Within r²SCAN+U, CoNi₂K₂F₉ (No. 156) is found to have an E_form of -2.51 eV/atom.

Within DFT-r2SCAN, AlHgLaTe₄ (No. 23) is found to have an E_form of -0.87 eV/atom.

Within DFT-PBE, TiCs₂P₂ (No. 72) is found to have an E_form of -0.68 eV/atom.

NeTl₂Ca₃O₄ (No. 164) was studied in r²SCAN+rVV10, where its E_form equals -2.17 eV/atom.

Se₃I₂Br₂ (No. 2) was studied in r²SCAN+rVV10, where its E_form equals -0.02 eV/atom.

Li₂KAs (No. 166) was studied in r²SCAN+rVV10, where its E_form equals -0.71 eV/atom.

FeNi₂O₆ (No. 162) was studied in r²SCAN+U, where its E_form equals -0.81 eV/atom.

Within r²SCAN+U, CrLiF₄ (No. 109) is found to have an E_form of -3.11 eV/atom.

Within PBE0, LiBF₄ (lithium tetrafluoroborate) (No. 63) is found to have an E_form of -3.11 eV/atom. In experiments on LiBF4 (orthorhombic), the formation enthalpy is -1876 kJ/mol (298.15 K).

Within DFT-PBE, BaIrF₆ (barium hexafluoroiridate(IV)) (No. 166) is found to have an E_form of -2.45 eV/atom.

orthorhombic lutetium chromite was studied in r²SCAN+U, where its E_form equals -3.19 eV/atom.

Within DFT-r2SCAN, Mo₂Ta₃C₄ (No. 164) (no spin) is found to have an E_form of -0.47 eV/atom.

Within DFT-r2SCAN, Fe₂GdGe₂ (No. 139) is found to have an E_form of -0.45 eV/atom.

BaSrBeP2 (C2/m) was studied in DFT-r2SCAN, where its E_form equals -1.07 eV/atom.

InAu₂Na (No. 194) was studied in DFT-r2SCAN, where its E_form equals -0.32 eV/atom.

S₂O₃Cl₄ (No. 2) (no spin) was studied in r²SCAN+D4, where its E_form equals -0.71 eV/atom.